DFT results

gaseous InH(OiPr)⁺, singlet, cation of: hydrido(isopropoxo)indium / ωB97X-D3(BJ) / Hirshfeld charge on In: 0.98 e / partial charge (Hirshfeld) of the lone H on central In: 0.00 e / Hirshfeld charge on the isopropoxide ligand: 0.02 e
a Si vacancy near the interface of pseudomorphic Si0.75Ge0.25 on Si(001), 7.5 Å into the Si from interface 1, at a site bonded to 4 Si / HSE06 (remark: one site in one model; this method missed its lab check; includes rebonding) / vertical charge transition level above the Si₀.₇₅Ge₀.₂₅ VBM (charge -1 → -2): 0.98 eV / lattice relaxation energy following the vertical -1 → -2 transition: 0.37 eV / vertical charge transition level above the Si₀.₇₅Ge₀.₂₅ VBM (charge -2 → -1): 0.44 eV / lattice relaxation energy following the vertical -2 → -1 transition: 0.18 eV / configuration coordinate displacement ΔQ for the -1/-2 transition: 6.0 amu^½ Å
wurtzite AlN co-doped with Mg (8.33% of cation sites) and Hf (8.33% of cation sites), (0001) growth plane, +1% biaxial strain, one quasi-random Al₄₀Mg₄Hf₄N₄₈ simulation cell, free of domain walls / PBEsol (remark: the same calculation in r2SCAN+rVV10 missed its lab check) / d33,f (clamped film, out-of-plane): 9.06 pm/V
amorphous InGaZnO₄ generated with a cooling rate of 270 K/ps, O atom (bonded to 3 In and 1 Zn; 3.82 Å from the defect) at interstitial H (charge +1; as a hydroxyl; nearest metals Ga at 2.4 Å, Zn at 2.5 Å, Zn at 2.6 Å, In at 2.9 Å and Zn at 2.9 Å) / r2SCAN (remark: not checked against measurements; a learned potential made the glass; includes a lasting rearrangement of the glass; without the cell's charged background, about 0.2 eV higher per unit of positive charge; with the core hole its sign may differ) / initial-state ΔBE(O 1s) vs. the O mean in the defect-free film: 0.31 eV / initial-state O 1s core-level binding energy shift relative to the same atom in the defect-free structure: 0.09 eV
transition state for the gas-phase protolysis reaction MoOF₄ + CH₃OH → MoO(CH₃O)F₃ + HF, reaction path with spin multiplicity 1 / ωB97X-D3(BJ) / imaginary frequency magnitude: 728 cm^-1 / Σq_Hirshfeld (atoms of reactant 1): -0.10 e
Mg single atom + V_S(top) in free-standing 1T-ZrS₂ monolayer / rev-vdW-DF2 on r2SCAN+rVV10 geometries (remark: the same calculation in r2SCAN+rVV10 missed its lab check; a site away from the opening is lower) / binding energy at the most stable site, relative to the free atom (positive = bound): 1.45 eV / most favorable site energy, adatom on the perfect sheet as reference: 0.26 eV
polar orthorhombic (Pca21) HfO2, (111) film at +3% biaxial strain / r2SCAN+rVV10 / average Bader charge of Hf: 2.74 e / average Bader charge of O: -1.37 e
CCCHO(a) → CCCO(a) + H(a) on the Cu(111) facet / optB88-vdW//rev-vdW-DF2 (remark: not checked against measurements) / reaction energy with each species adsorbed separately: 0.29 eV
one Mn atom on free-standing monolayer h-BN with a four-atom hole (one N and its three neighbours) whose 6 rim atoms each carry one H, where it lands, in a periodic sheet of 74 atoms / HSE06+rVV10 on r2SCAN+rVV10 geometries / HOMO energy relative to the vacuum level on the atom's side: -4.80 eV / lowest unoccupied eigenvalue aligned to the electrostatic vacuum potential on the atom's side: -1.75 eV
the gas-phase ion-pair formation e⁻ + TiCl2(NEt2) → TiCl(NEt2)⁺ + Cl⁻ + e⁻ / r2SCAN-D4//ωB97X-D3(BJ) (remark: not checked against measurements) / reaction threshold energy from thermochemistry at 0 K: 7.53 eV
adatom of nitrogen on the (110)-oriented tungsten surface, 5.3 N/nm² adlayer (3 per cell), weakest-bound atom in its most stable position, in the presence of the other adatoms / rev-vdW-DF2 / frozen-host frequency of the lowest-lying of the three vibrational modes of the nitrogen atom: 85 cm^-1 / N vibrational frequency (second highest of three modes, frozen lattice): 567 cm^-1 / vibrational wavenumber of N in the frozen host (highest of its three modes): 567 cm^-1
t-phase ZrO₂ (space group P42/nmc) with 3.12 cation% Mg and 3.12 cation% Mo, fully relaxed, single Zr₃₀MgMoO₆₄ SQS / LDA (remark: not checked against measurements) / shortest pseudocubic lattice parameter: 5.031 Å / middle pseudocubic lattice parameter: 5.032 Å / longest cell edge in the pseudocubic setting: 5.106 Å
the gas-phase dissociation Nb(NtBu)F → Nb(NtBu) + F / ωB97M-V//ωB97X-D3(BJ) (remark: not checked against measurements) / energy required to break the bond at T = 0 K: 6.05 eV
an O vacancy near the interface of orthorhombic Hf0.5Zr0.5O2(100) on amorphous SiO2, 3.0 Å into the orthorhombic Hf0.5Zr0.5O2 from interface 2, at a site bonded to 2 Hf + 1 Zr / r2SCAN (remark: one site in one model; not converged with the cell's size; the same calculation in HSE06 missed its lab check) / E(+1/0) − Ev, orthorhombic Hf₀.₅Zr₀.₅O₂: 3.85 eV
TiCl₄ adsorbate on hydroxylated α-phase Al₂O₃(0001) with surface densities of 5.1 nm⁻² terminal OH and 5.1 nm⁻² bridging OH, undissociated, 0.73 molecules/nm² / r2SCAN+rVV10 / deformation energy of the surface: 1.95 eV / ΔE_def of the adsorbate: 1.77 eV / adsorbate-surface interaction energy relative to the deformed fragments: -4.81 eV / nonlocal dispersion contribution to the adsorption energy: -0.42 eV / zero-point energy change upon adsorption (ΔZPE): 0.03 eV / maximum harmonic frequency of the adsorbate: 641 cm^-1
gaseous Mn(allyl)2⁻, quintet, anion of: bis(allyl)manganese / ωB97X-D3(BJ) (remark: a ground state's spin is unsure) / Hirshfeld charge on Mn: 0.11 e / least positive Hirshfeld charge on one allyl ligand: -0.57 e / most positive Hirshfeld charge on one allyl ligand: -0.54 e / Hirshfeld Nα − Nβ for the Mn atom: 3.84 / lowest Hirshfeld spin population on one allyl ligand: 0.07 / highest Hirshfeld spin population on one allyl ligand: 0.1